Calculated properties

ZrO2 (No. 137), Ti(i) center
functional: G0W0 from r2SCAN + r2SCAN relaxation energies
remark: a lower state may be missing; less sure for a partly filled d or f shell; a charge may not be stable; the host's gap may be too narrow; not converged with the cell's size; not checked against measurements
trap level E_t − E_v (+/0): 4.29 eV